First-principles data

Task: estimate the DFT (r2SCAN) result for IrRhW in No. 11.
Answer: spectral position of the reflectivity minimum 690 nm and reflectance at the local minimum of the reflection spectrum 59 %

Task: estimate the DFT (r2SCAN) result for Al₂MnV in No. 216.
Answer: spectral position of the reflectivity minimum 470 nm and reflectance at the local minimum of the reflection spectrum 42 %

Task: estimate the DFT (r2SCAN) result for Ba₂NbO₆Ta in No. 225.
Answer: spectral position of the reflectivity minimum 540 nm and reflectance at the local minimum of the reflection spectrum 2 %

Q: What does DFT (r2SCAN) give for Ga₄InIr₅ in No. 123?
A: The spectral position of the reflectivity minimum is 450 nm and the reflectance at the local minimum of the reflection spectrum is 41 %.

Task: estimate the r2SCAN+rVV10 result for Ag₂Cs₃I₇ in No. 139.
Answer: spectral position of the reflectivity minimum 530 nm and reflectance at the local minimum of the reflection spectrum 2 %

Task: estimate the DFT (r2SCAN) result for BaAgSn3 in I4mm.
Answer: spectral position of the reflectivity minimum 480 nm and reflectance at the local minimum of the reflection spectrum 55 %

Q: What does DFT (r2SCAN) give for Mg₂NSc₆ in No. 225?
A: The spectral position of the reflectivity minimum is 460 nm and the reflectance at the local minimum of the reflection spectrum is 38 %.

Task: estimate the DFT (r2SCAN) result for Sc2Au in P-62m.
Answer: spectral position of the reflectivity minimum 540 nm and reflectance at the local minimum of the reflection spectrum 39 %

Q: What does DFT (r2SCAN) give for CuGaZn in No. 62?
A: The spectral position of the reflectivity minimum is 520 nm and the reflectance at the local minimum of the reflection spectrum is 63 %.

Q: What does DFT (r2SCAN) give for CuRu₂Sc₄Sn in No. 166?
A: The spectral position of the reflectivity minimum is 420 nm and the reflectance at the local minimum of the reflection spectrum is 42 %.

Q: What does DFT (r2SCAN) give for SnSr₂Zn₂ in No. 12?
A: The spectral position of the reflectivity minimum is 630 nm and the reflectance at the local minimum of the reflection spectrum is 48 %.

Q: What does DFT (r2SCAN) give for InIr₅Ti₄ in No. 123?
A: The spectral position of the reflectivity minimum is 670 nm and the reflectance at the local minimum of the reflection spectrum is 44 %.

Q: What does DFT (r2SCAN) give for BaCu5GaP2 in P4/mmm?
A: The spectral position of the reflectivity minimum is 420 nm and the reflectance at the local minimum of the reflection spectrum is 36 %.

Q: What does DFT (r2SCAN) give for Au₃Ba₄ in No. 166?
A: The spectral position of the reflectivity minimum is 550 nm and the reflectance at the local minimum of the reflection spectrum is 35 %.

Task: estimate the DFT (r2SCAN) result for LaNi2SnAs in P4/nmm.
Answer: spectral position of the reflectivity minimum 400 nm and reflectance at the local minimum of the reflection spectrum 35 %

Task: estimate the DFT (r2SCAN) result for CuMn₂Zr₃ in No. 123.
Answer: spectral position of the reflectivity minimum 400 nm and reflectance at the local minimum of the reflection spectrum 41 %